Relaxed structures from a DFT study of these cases:
- a Si dangling bond (backed by one Ge, one O and one Si) with Sb in place of the Si near the interface of SiO2 on Si0.5Ge0.5(001) strained to Si
- a Si dangling bond (backed by one Ge, one O and one Si) near the interface of SiO2 on Si0.5Ge0.5(001) strained to Si

They can include metastable forms and reference structures, such as a clean host or a free molecule. Learned potentials proposed many of the starting structures, and made any amorphous part.

A periodic cell (Ge44H5O69SbSi88, charge -1, net moment 1 μB), relaxed in r2SCAN:
207
Lattice="10.8886 0 0 0 10.8886 0 0.5626 0.159 30.5215" pbc="T T T"
O 10.679 10.569 0.046
O 2.889 8.152 0.151
O 8.372 2.692 0.275
Sb 1.551 1.474 0.419
Si 4.378 4.139 0.622
Si 1.708 7.088 0.611
Si 9.356 9.322 0.581
Si 3.954 9.315 0.663
Si 7.29 1.549 0.777
Si 7.632 7.459 0.752
Si 9.429 3.812 0.878
Si 2.81 5.39 1.875
Ge 5.677 8.214 1.923
Ge 5.696 2.785 2.04
Si 8.285 5.535 1.994
Ge 0.126 8.216 1.965
Si 2.799 10.846 2.037
Si 8.299 10.805 2.085
Ge 0.107 2.666 2.2
Ge 4.23 6.772 3.296
Ge 4.223 1.356 3.366
Si 1.546 4.096 3.412
Ge 9.719 6.779 3.434
Si 1.488 9.514 3.443
Ge 9.621 1.252 3.541
Si 7.015 4.156 3.456
Si 6.905 9.55 3.473
Si 2.902 2.756 4.785
Si 8.334 2.766 4.84
Ge 5.56 5.427 4.829
Si 2.899 8.171 4.75
Si 8.323 8.191 4.792
Ge 0.184 5.406 4.869
Ge 0.147 10.8 4.922
Ge 5.566 10.891 4.877
Ge 1.555 1.375 6.218
Si 4.2 4.079 6.239
Ge 1.589 6.82 6.228
Ge 6.984 6.82 6.216
Si 4.178 9.507 6.221
Ge 6.987 1.397 6.25
Si 9.671 4.067 6.256
Si 9.619 9.485 6.276
Si 8.307 5.405 7.62
Ge 0.162 8.174 7.645
Ge 5.589 8.205 7.636
Si 2.85 10.85 7.623
Ge 0.167 2.737 7.662
Ge 5.596 2.771 7.656
Si 2.878 5.413 7.651
Si 8.302 10.864 7.651
Ge 4.188 1.357 9.014
Ge 9.658 6.766 9.03
Ge 9.646 1.346 9.071
Si 1.552 4.073 9.057
Si 6.992 4.094 9.062
Ge 4.215 6.803 9.064
Si 1.522 9.53 9.051
Si 6.958 9.544 9.056
Si 2.894 2.74 10.449
Si 8.309 8.168 10.398
Ge 5.557 10.888 10.448
Si 8.314 2.753 10.474
Ge 5.611 5.414 10.478
Ge 11.038 5.379 10.454
Si 2.864 8.206 10.454
Ge 11.036 10.842 10.483
Ge 1.546 6.777 11.845
Si 9.604 9.48 11.82
Ge 1.57 1.356 11.863
Ge 6.919 1.4 11.875
Si 4.227 4.068 11.871
Si 9.668 4.066 11.887
Ge 7.014 6.814 11.872
Si 4.176 9.571 11.861
Ge 10.965 8.114 13.211
Ge 5.592 8.244 13.204
Si 8.224 10.803 13.177
Ge 11.074 2.727 13.27
Si 2.914 5.41 13.258
Si 8.347 5.414 13.292
Si 2.871 10.885 13.33
Ge 5.566 2.791 13.377
Ge 9.607 1.246 14.508
Ge 4.271 6.85 14.627
Si 1.461 9.44 14.56
Si 1.595 4.075 14.659
Si 7.023 4.145 14.746
Si 6.918 9.538 14.677
Ge 4.177 1.393 14.831
Ge 9.648 6.778 14.764
Si 10.937 10.717 15.864
Si 8.375 2.655 15.973
Si 2.802 8.163 15.973
Ge 11.132 5.385 16.099
Ge 5.819 5.708 16.123
Si 8.27 8.233 16.086
Si 3.025 2.992 16.223
Ge 5.621 10.883 16.187
O 1.086 0.881 16.575
Si 10.083 3.606 17.25
Si 7.32 1.16 17.429
Si 4.236 4.599 17.36
Si 1.833 6.576 17.404
Si 3.98 9.594 17.364
Si 9.443 9.749 17.373
Si 0.807 1.998 17.716
O 2.301 2.649 17.717
Ge 6.951 7.176 17.78
O 3.073 5.631 17.921
O 8.418 10.925 17.925
H 3.068 10.544 18.064
O 5.022 3.966 18.641
H 9.663 3.993 18.609
O 6.817 2 18.739
O 1.117 7.199 18.731
O 10.004 8.955 18.702
Si 5.346 8.546 18.889
O 11.218 1.195 19.04
Si 6.332 3.4 19.391
O 7.558 4.471 19.426
O 9.601 6.412 19.49
Si 10.644 7.666 19.457
Si 8.017 6.025 19.667
O 5.946 9.845 19.725
O 4.774 7.523 20.05
Si 10.929 1.242 20.626
O 5.861 3.114 20.895
O 11.051 8.143 20.949
O 9.339 1.192 20.991
O 0.679 2.617 21.152
Si 5.643 10.418 21.215
O 4.646 0.797 21.261
O 7.741 6.313 21.257
O 0.706 10.786 21.256
O 3.263 2.983 21.5
Si 4.716 2.347 21.733
Si 4.572 7.68 21.655
O 7.039 10.913 21.831
O 1.598 4.986 21.874
Si 10.934 9.448 21.897
O 3.042 7.29 21.998
Si 8.594 0.269 22.112
Si 1.787 3.367 22.05
O 4.937 9.214 22.05
O 9.35 9.726 22.134
O 5.527 6.693 22.495
Si 7.016 6.107 22.701
Si 2.324 6.09 22.811
O 6.963 4.549 23.159
O 5.199 2.51 23.27
O 0.778 9.179 23.3
O 8.726 0.983 23.545
O 1.518 2.852 23.553
O 3.464 5.264 23.608
O 1.312 6.695 23.906
O 7.727 6.951 23.884
Si 6.179 3.49 24.118
H 1.932 3.284 24.309
Si 0.664 8.066 24.465
O 10.019 7.766 24.784
Si 8.089 1.21 25.009
O 7.184 2.554 24.964
O 5.291 4.339 25.169
Si 3.888 5.13 25.155
Si 8.59 7.211 25.233
O 7.207 10.791 25.426
O 2.678 4.254 25.797
O 4.04 6.582 25.829
O 1.399 8.593 25.78
O 9.333 1.457 26.004
O 8.75 5.802 26.029
O 7.943 8.351 26.188
O 5.431 8.836 26.204
Si 6.879 9.552 26.437
H 2.804 10.6 26.401
O 0.774 2.664 26.695
Si 4.55 7.667 26.927
Si 2.134 9.423 26.963
Si 2.05 3.557 27.123
Si 10.162 2.216 27.164
O 9.375 3.6 27.507
Si 9.015 5.189 27.513
O 3.257 8.399 27.575
O 3.211 2.629 27.739
O 5.377 4.17 27.893
O 6.905 10.173 27.93
O 5.44 6.845 28.009
O 1.045 9.913 28.051
O 5.433 1.465 28.246
O 1.675 4.731 28.152
O 10.26 6.021 28.161
O 10.318 1.129 28.357
O 7.657 5.391 28.356
Si 4.63 2.846 28.476
Si 6.068 5.469 28.607
Si 6.183 0.243 29.02
Si 10.802 10.593 29.004
Si 0.623 5.534 29.084
O 9.613 9.532 29.397
O 1.451 6.73 29.785
H 7.775 7.27 29.895
O 5.113 10.248 29.856
O 7.281 0.939 29.969
O 4.414 3.172 30.047
O 10.9 4.507 30.153
O 5.762 5.385 30.198

A periodic cell (Ge44H5O69SbSi88), relaxed in r2SCAN:
207
Lattice="10.8886 0 0 0 10.8886 0 0.5626 0.159 30.5215" pbc="T T T"
O 2.878 8.16 0.147
Sb 1.552 1.434 0.32
O 8.401 2.666 0.27
Si 4.39 4.174 0.635
Si 1.697 7.092 0.588
Si 9.108 9.074 0.711
Si 3.954 9.309 0.66
Si 7.3 1.538 0.76
Si 7.488 7.32 0.772
Si 9.456 3.792 0.86
Si 2.807 5.415 1.887
Ge 0.119 8.229 1.94
Ge 5.715 2.79 2.027
Si 8.306 5.486 2.016
Ge 5.633 8.214 1.965
Si 2.825 10.85 2.041
Si 8.289 10.801 2.097
Ge 0.145 2.661 2.183
Ge 4.215 6.765 3.329
Ge 4.233 1.379 3.367
Si 1.555 4.102 3.418
Ge 9.719 6.789 3.429
Si 1.469 9.538 3.429
Ge 9.655 1.24 3.523
Si 7.014 4.141 3.471
Si 6.895 9.551 3.489
Si 2.874 8.176 4.746
Si 8.345 2.748 4.829
Si 2.903 2.761 4.796
Ge 5.563 5.422 4.841
Si 8.316 8.187 4.799
Ge 0.177 5.404 4.863
Ge 0.149 10.8 4.937
Ge 5.549 10.894 4.878
Ge 1.557 1.378 6.225
Ge 6.988 1.39 6.244
Si 4.204 4.077 6.249
Ge 1.578 6.818 6.227
Ge 6.982 6.818 6.225
Si 4.16 9.51 6.219
Si 9.668 4.058 6.251
Si 9.616 9.479 6.282
Si 2.876 5.417 7.65
Si 8.307 5.4 7.619
Ge 5.58 8.208 7.633
Si 2.846 10.851 7.63
Ge 0.165 2.738 7.664
Ge 5.603 2.767 7.657
Ge 0.156 8.168 7.651
Si 8.297 10.86 7.652
Ge 4.192 1.354 9.015
Ge 9.655 6.759 9.033
Ge 9.642 1.345 9.07
Si 1.551 4.076 9.057
Si 6.993 4.093 9.065
Ge 4.211 6.805 9.064
Si 1.518 9.528 9.053
Si 6.951 9.543 9.055
Si 2.894 2.74 10.446
Si 8.303 8.164 10.395
Si 8.312 2.751 10.476
Ge 5.609 5.415 10.476
Ge 11.037 5.378 10.458
Si 2.86 8.206 10.456
Ge 11.031 10.841 10.483
Ge 5.556 10.886 10.452
Ge 1.544 6.777 11.848
Si 9.599 9.477 11.818
Ge 1.568 1.356 11.859
Ge 6.917 1.4 11.877
Si 4.225 4.069 11.87
Si 9.667 4.063 11.889
Ge 7.011 6.813 11.873
Si 4.174 9.569 11.862
Ge 10.961 8.113 13.211
Ge 5.589 8.242 13.205
Si 8.22 10.8 13.175
Ge 11.074 2.724 13.269
Si 2.913 5.409 13.258
Si 8.345 5.413 13.291
Si 2.868 10.885 13.328
Ge 5.564 2.791 13.376
Ge 9.604 1.243 14.503
Ge 4.271 6.847 14.628
Si 1.459 9.439 14.557
Si 1.595 4.074 14.658
Si 7.022 4.145 14.746
Si 6.917 9.537 14.677
Ge 4.175 1.393 14.828
Ge 9.645 6.777 14.764
Si 10.936 10.717 15.861
Si 8.376 2.654 15.967
Si 2.803 8.163 15.97
Ge 11.131 5.383 16.096
Ge 5.819 5.707 16.126
Si 8.27 8.233 16.084
Si 3.025 2.991 16.224
Ge 5.618 10.883 16.184
O 1.084 0.89 16.56
Si 10.08 3.605 17.247
Si 7.318 1.162 17.426
Si 4.236 4.597 17.363
Si 1.832 6.576 17.4
Si 3.977 9.596 17.363
Si 9.443 9.75 17.373
Si 0.805 1.996 17.712
O 2.299 2.647 17.715
Ge 6.95 7.179 17.779
O 3.071 5.63 17.915
O 8.414 10.924 17.919
H 3.061 10.548 18.053
O 5.02 3.968 18.645
H 9.652 3.995 18.602
O 6.816 2.004 18.732
O 1.116 7.202 18.723
O 10.002 8.956 18.699
Si 5.344 8.55 18.89
O 11.213 1.182 19.028
Si 6.332 3.401 19.392
O 7.556 4.474 19.424
O 9.602 6.411 19.481
Si 10.644 7.665 19.453
Si 8.019 6.026 19.663
O 5.943 9.849 19.725
O 4.772 7.524 20.046
Si 10.93 1.236 20.616
O 5.867 3.109 20.896
O 11.051 8.139 20.945
O 9.341 1.188 20.986
O 0.683 2.614 21.13
Si 5.644 10.416 21.219
O 4.649 0.796 21.273
O 7.745 6.322 21.252
O 0.709 10.783 21.25
O 3.268 2.983 21.496
Si 4.72 2.347 21.735
Si 4.571 7.678 21.652
O 7.042 10.909 21.835
O 1.599 4.981 21.866
Si 10.936 9.446 21.891
Si 1.786 3.361 22.035
O 3.042 7.288 21.997
Si 8.598 0.267 22.109
O 4.94 9.21 22.052
O 9.355 9.724 22.136
O 5.526 6.687 22.49
Si 7.019 6.112 22.692
Si 2.324 6.084 22.803
O 6.977 4.554 23.155
O 5.2 2.522 23.274
O 0.781 9.172 23.295
O 8.733 0.984 23.543
O 1.51 2.842 23.537
O 3.466 5.26 23.603
O 1.312 6.684 23.902
O 7.722 6.96 23.881
Si 6.189 3.498 24.112
H 1.948 3.26 24.287
Si 0.666 8.057 24.455
O 10.023 7.761 24.791
Si 8.088 1.212 24.999
O 7.191 2.56 24.963
Si 3.899 5.128 25.144
O 5.312 4.355 25.171
Si 8.587 7.216 25.224
O 7.196 10.796 25.417
O 2.705 4.229 25.79
O 4.032 6.577 25.832
O 1.405 8.583 25.772
O 9.32 1.446 26.018
O 8.738 5.807 26.029
O 7.943 8.356 26.19
O 5.428 8.836 26.199
Si 6.875 9.555 26.419
H 2.795 10.605 26.401
O 0.77 2.66 26.681
Si 4.544 7.668 26.916
Si 2.131 9.418 26.949
Si 2.042 3.56 27.103
Si 10.159 2.216 27.156
O 9.381 3.605 27.51
Si 9 5.187 27.504
O 3.258 8.404 27.576
O 3.175 2.634 27.781
O 5.341 4.169 27.929
O 6.9 10.183 27.92
O 5.433 6.85 28.009
O 1.037 9.894 28.044
O 1.649 4.754 28.108
O 10.223 6.035 28.183
O 5.4 1.477 28.305
O 10.331 1.143 28.366
O 7.639 5.374 28.353
Si 4.59 2.855 28.519
Si 6.053 5.473 28.601
Si 6.181 0.241 29.016
Si 0.611 5.539 29.06
Si 10.942 10.683 29.066
O 9.802 9.653 29.622
O 1.444 6.729 29.772
H 7.731 7.248 29.869
O 5.129 10.231 29.863
O 7.297 0.918 29.963
O 4.362 3.204 30.097
O 10.921 4.499 30.142
O 5.768 5.408 30.205
O 0.782 0.165 30.452

A periodic cell (Ge44H5O69SbSi88), relaxed in HSE06:
207
Lattice="10.8886 0 0 0 10.8886 0 0.5626 0.159 30.5215" pbc="T T T"
O 2.888 8.152 0.166
Sb 1.561 1.424 0.34
O 8.401 2.667 0.291
Si 4.399 4.175 0.642
Si 1.708 7.084 0.602
Si 9.124 9.079 0.719
Si 3.959 9.303 0.674
Si 7.302 1.538 0.77
Si 7.505 7.32 0.79
Si 9.461 3.787 0.876
Si 2.821 5.417 1.899
Ge 0.129 8.228 1.948
Ge 5.719 2.789 2.039
Si 8.316 5.484 2.032
Ge 5.643 8.21 1.975
Si 2.827 10.842 2.054
Si 8.294 10.8 2.102
Ge 0.155 2.652 2.192
Ge 4.223 6.765 3.34
Ge 4.236 1.377 3.374
Si 1.567 4.099 3.422
Ge 9.727 6.789 3.438
Si 1.475 9.532 3.441
Ge 9.658 1.236 3.531
Si 7.02 4.14 3.48
Si 6.904 9.55 3.494
Si 8.351 2.748 4.833
Si 2.909 2.76 4.801
Ge 5.57 5.42 4.849
Si 2.882 8.174 4.754
Si 8.323 8.188 4.803
Ge 0.187 5.401 4.867
Ge 0.154 10.796 4.944
Ge 5.555 10.892 4.882
Ge 1.562 1.377 6.229
Ge 6.994 1.389 6.247
Ge 1.585 6.814 6.232
Ge 6.99 6.818 6.229
Si 4.165 9.509 6.222
Si 4.207 4.076 6.254
Si 9.674 4.058 6.252
Si 9.618 9.477 6.287
Si 8.315 5.397 7.619
Ge 5.585 8.208 7.634
Si 2.853 10.849 7.632
Ge 0.168 2.738 7.665
Ge 5.608 2.766 7.658
Si 2.883 5.415 7.654
Ge 0.161 8.166 7.651
Si 8.302 10.859 7.654
Ge 4.197 1.354 9.015
Ge 9.66 6.758 9.033
Ge 9.646 1.346 9.071
Si 1.556 4.075 9.057
Si 7 4.092 9.062
Ge 4.215 6.806 9.066
Si 1.523 9.527 9.051
Si 6.957 9.543 9.055
Si 2.899 2.741 10.443
Si 8.307 8.164 10.391
Si 8.315 2.752 10.475
Ge 5.616 5.415 10.472
Ge 11.043 5.379 10.456
Si 2.862 8.208 10.454
Ge 11.036 10.84 10.479
Ge 5.562 10.887 10.451
Ge 1.548 6.778 11.848
Si 9.602 9.477 11.812
Ge 1.574 1.355 11.853
Ge 6.921 1.401 11.878
Si 4.229 4.069 11.862
Si 9.669 4.065 11.883
Ge 7.016 6.814 11.869
Si 4.173 9.571 11.856
Si 2.921 5.409 13.25
Ge 10.963 8.117 13.209
Ge 5.589 8.243 13.195
Si 8.227 10.796 13.169
Ge 11.077 2.726 13.257
Si 8.348 5.413 13.283
Si 2.872 10.885 13.323
Ge 5.563 2.792 13.372
Ge 9.613 1.244 14.493
Si 1.599 4.073 14.642
Ge 4.273 6.848 14.622
Si 1.466 9.444 14.555
Si 7.023 4.149 14.735
Si 6.916 9.536 14.665
Ge 4.174 1.392 14.824
Ge 9.643 6.779 14.756
Si 8.377 2.655 15.946
Si 10.937 10.718 15.856
Si 2.807 8.164 15.964
Ge 11.136 5.383 16.073
Ge 5.823 5.711 16.116
Si 8.257 8.229 16.075
Si 3.017 2.993 16.214
Ge 5.621 10.88 16.173
O 1.075 0.873 16.585
Si 10.079 3.608 17.219
Si 4.234 4.597 17.347
Si 9.434 9.746 17.35
Si 7.323 1.165 17.407
Si 1.833 6.573 17.385
Si 3.984 9.594 17.357
Si 0.798 2.004 17.71
O 2.29 2.654 17.697
Ge 6.947 7.176 17.781
O 3.073 5.631 17.896
O 8.418 10.928 17.892
H 3.069 10.548 18.041
O 5.027 3.968 18.62
H 9.641 4.015 18.565
O 6.822 2.015 18.706
O 1.107 7.195 18.701
O 9.997 8.944 18.665
Si 5.342 8.552 18.895
O 11.205 1.23 19.044
Si 6.331 3.402 19.376
O 7.554 4.474 19.422
Si 10.642 7.667 19.433
O 9.601 6.415 19.481
Si 8.022 6.022 19.665
O 5.935 9.85 19.727
O 4.772 7.531 20.052
Si 10.926 1.258 20.629
O 5.853 3.103 20.872
O 11.057 8.161 20.913
O 9.341 1.205 21.006
O 0.677 2.627 21.162
Si 5.645 10.417 21.22
O 0.705 10.798 21.241
O 4.649 0.793 21.275
O 7.754 6.311 21.253
O 3.263 2.978 21.504
Si 4.717 2.346 21.726
Si 4.582 7.683 21.657
O 7.045 10.908 21.826
O 1.61 4.983 21.891
Si 10.936 9.457 21.869
O 3.058 7.284 22.006
Si 8.597 0.265 22.108
Si 1.791 3.365 22.055
O 4.944 9.214 22.056
O 9.355 9.726 22.111
O 5.548 6.704 22.493
Si 7.033 6.114 22.696
Si 2.333 6.091 22.818
O 6.972 4.559 23.16
O 5.208 2.526 23.258
O 0.774 9.178 23.272
O 8.729 0.953 23.554
O 1.526 2.845 23.556
O 3.47 5.272 23.624
O 1.318 6.704 23.904
O 7.749 6.951 23.882
Si 6.189 3.495 24.106
H 1.956 3.266 24.304
Si 0.671 8.079 24.445
O 10.034 7.781 24.8
O 7.194 2.554 24.946
Si 8.087 1.208 25.003
O 5.307 4.333 25.173
Si 3.905 5.12 25.158
Si 8.603 7.226 25.228
O 7.192 10.804 25.441
O 1.417 8.624 25.746
O 2.708 4.229 25.804
O 4.053 6.564 25.848
O 9.32 1.459 26.014
O 8.763 5.826 26.041
O 7.945 8.365 26.182
O 5.433 8.83 26.221
Si 6.875 9.557 26.433
H 2.816 10.619 26.423
O 0.774 2.659 26.688
Si 4.547 7.661 26.929
Si 2.138 9.428 26.945
Si 2.042 3.559 27.114
Si 10.162 2.218 27.154
O 9.388 3.609 27.506
Si 9.008 5.191 27.51
O 3.251 8.396 27.565
O 3.173 2.639 27.798
O 5.346 4.161 27.943
O 6.893 10.184 27.933
O 5.425 6.843 28.029
O 1.036 9.894 28.035
O 1.641 4.748 28.116
O 10.224 6.028 28.209
O 5.391 1.475 28.328
O 7.639 5.376 28.343
O 10.332 1.137 28.355
Si 4.588 2.855 28.536
Si 6.057 5.468 28.609
Si 6.179 0.241 29.032
Si 0.613 5.53 29.078
Si 10.948 10.683 29.06
O 9.816 9.655 29.631
O 1.456 6.709 29.793
H 7.755 7.231 29.89
O 5.135 10.231 29.884
O 7.291 0.922 29.976
O 4.36 3.212 30.11
O 10.925 4.494 30.16
O 5.784 5.399 30.212
O 0.797 0.174 30.436

A periodic cell (Ge44H5O69SbSi88, charge -1, net moment 1 μB), relaxed in HSE06:
207
Lattice="10.8886 0 0 0 10.8886 0 0.5626 0.159 30.5215" pbc="T T T"
O 10.675 10.555 0.031
O 2.895 8.148 0.171
O 8.371 2.695 0.296
Sb 1.565 1.477 0.456
Si 4.38 4.139 0.627
Si 1.716 7.082 0.624
Si 9.375 9.335 0.576
Si 3.958 9.311 0.679
Si 7.291 1.549 0.785
Si 7.649 7.462 0.769
Si 9.432 3.808 0.896
Si 2.819 5.391 1.887
Ge 5.685 8.207 1.931
Ge 5.697 2.783 2.05
Si 8.289 5.534 2.008
Ge 0.128 8.216 1.968
Si 2.802 10.839 2.056
Si 8.304 10.801 2.083
Ge 0.113 2.664 2.219
Ge 4.235 6.771 3.305
Ge 4.227 1.354 3.377
Si 1.554 4.098 3.422
Ge 9.724 6.78 3.441
Ge 9.619 1.247 3.548
Si 7.017 4.155 3.464
Si 1.49 9.506 3.454
Si 6.913 9.548 3.475
Si 2.905 2.756 4.792
Si 8.336 2.766 4.844
Ge 5.563 5.426 4.835
Si 2.904 8.168 4.758
Si 8.327 8.192 4.795
Ge 0.193 5.409 4.875
Ge 0.148 10.796 4.926
Ge 5.574 10.89 4.88
Ge 1.557 1.373 6.22
Si 4.202 4.079 6.244
Ge 1.595 6.819 6.236
Ge 6.989 6.82 6.219
Si 4.182 9.508 6.222
Ge 6.991 1.396 6.256
Si 9.674 4.067 6.255
Si 9.619 9.483 6.281
Si 8.311 5.403 7.618
Ge 0.164 8.174 7.646
Ge 5.592 8.205 7.636
Si 2.854 10.847 7.622
Ge 0.168 2.737 7.661
Ge 5.599 2.772 7.657
Si 2.882 5.412 7.655
Si 8.305 10.863 7.654
Ge 4.19 1.357 9.012
Ge 9.659 6.765 9.029
Si 1.526 9.53 9.048
Ge 9.648 1.347 9.071
Si 1.554 4.072 9.056
Si 6.997 4.094 9.06
Ge 4.217 6.804 9.065
Si 6.96 9.544 9.056
Si 2.895 2.74 10.445
Si 8.31 8.167 10.393
Ge 5.559 10.889 10.446
Si 8.313 2.753 10.472
Ge 5.615 5.414 10.473
Ge 11.04 5.38 10.451
Si 2.863 8.208 10.451
Ge 11.039 10.842 10.479
Ge 1.547 6.778 11.845
Si 9.604 9.48 11.813
Ge 1.572 1.355 11.857
Ge 6.92 1.401 11.875
Si 4.227 4.069 11.863
Si 9.667 4.067 11.881
Ge 7.016 6.814 11.867
Si 4.172 9.573 11.854
Si 2.918 5.409 13.249
Ge 10.963 8.118 13.208
Ge 5.587 8.245 13.193
Si 8.226 10.797 13.17
Ge 11.074 2.727 13.257
Si 8.346 5.413 13.283
Si 2.871 10.884 13.324
Ge 5.561 2.791 13.371
Ge 9.611 1.246 14.495
Si 1.596 4.074 14.643
Ge 4.269 6.851 14.62
Si 1.463 9.444 14.557
Si 7.02 4.148 14.734
Si 6.914 9.536 14.665
Ge 4.173 1.392 14.825
Ge 9.641 6.78 14.755
Si 8.372 2.655 15.949
Si 10.934 10.717 15.857
Si 2.802 8.163 15.967
Ge 11.133 5.384 16.074
Ge 5.819 5.711 16.114
Si 8.253 8.227 16.075
Si 3.014 2.992 16.213
Ge 5.619 10.88 16.175
O 1.072 0.866 16.598
Si 10.076 3.609 17.22
Si 4.23 4.598 17.344
Si 9.429 9.744 17.348
Si 7.32 1.164 17.409
Si 1.829 6.572 17.388
Si 3.982 9.592 17.358
Si 0.795 2.006 17.712
O 2.287 2.654 17.699
Ge 6.944 7.172 17.781
O 3.07 5.631 17.901
O 8.416 10.927 17.898
H 3.072 10.543 18.051
O 5.024 3.967 18.618
H 9.644 4.012 18.57
O 6.818 2.011 18.711
O 1.103 7.192 18.706
O 9.994 8.943 18.665
Si 5.34 8.547 18.893
O 11.203 1.241 19.053
Si 6.326 3.4 19.375
O 7.55 4.471 19.425
Si 10.637 7.667 19.434
O 9.595 6.415 19.488
Si 8.016 6.02 19.669
O 5.933 9.845 19.726
O 4.77 7.529 20.055
Si 10.919 1.263 20.636
O 5.842 3.104 20.87
O 11.052 8.164 20.914
O 9.333 1.208 21.008
O 0.668 2.629 21.179
Si 5.638 10.417 21.215
O 0.697 10.801 21.244
O 4.64 0.792 21.263
O 7.747 6.302 21.257
O 3.254 2.975 21.506
Si 4.709 2.343 21.724
Si 4.578 7.683 21.659
O 7.037 10.912 21.821
O 1.604 4.986 21.895
Si 10.928 9.459 21.872
O 3.054 7.284 22.005
Si 8.588 0.268 22.11
Si 1.786 3.369 22.067
O 4.937 9.216 22.053
O 9.346 9.728 22.106
O 5.545 6.707 22.496
Si 7.027 6.108 22.703
Si 2.328 6.096 22.823
O 6.956 4.553 23.16
O 5.202 2.513 23.254
O 0.766 9.183 23.273
O 8.718 0.953 23.554
O 1.527 2.851 23.568
O 3.463 5.275 23.627
O 1.313 6.714 23.903
O 7.751 6.939 23.885
Si 6.175 3.486 24.11
H 1.936 3.283 24.323
Si 0.665 8.087 24.452
O 10.027 7.786 24.794
O 7.182 2.548 24.945
Si 8.083 1.206 25.011
O 5.283 4.319 25.166
Si 3.89 5.122 25.168
Si 8.602 7.22 25.237
O 7.197 10.798 25.446
O 1.414 8.636 25.747
O 2.679 4.25 25.808
O 4.055 6.568 25.843
O 9.326 1.468 26
O 8.773 5.822 26.043
O 7.939 8.361 26.179
O 5.431 8.828 26.222
Si 6.874 9.553 26.448
H 2.821 10.617 26.43
O 0.773 2.66 26.698
Si 4.548 7.66 26.937
Si 2.136 9.432 26.957
Si 2.045 3.554 27.13
Si 10.16 2.216 27.16
O 9.38 3.604 27.504
Si 9.018 5.191 27.521
O 3.246 8.391 27.563
O 3.204 2.632 27.754
O 5.376 4.163 27.903
O 6.891 10.175 27.941
O 5.428 6.837 28.024
O 1.034 9.906 28.035
O 1.658 4.724 28.154
O 10.254 6.014 28.192
O 10.315 1.121 28.343
O 5.42 1.464 28.267
O 7.65 5.389 28.346
Si 4.623 2.847 28.489
Si 6.065 5.463 28.612
Si 6.177 0.245 29.034
Si 10.796 10.584 28.992
Si 0.623 5.525 29.102
O 9.61 9.527 29.398
O 1.463 6.709 29.803
H 7.791 7.249 29.92
O 5.117 10.251 29.879
O 7.274 0.946 29.979
O 4.406 3.181 30.055
O 10.907 4.501 30.175
O 5.77 5.375 30.203
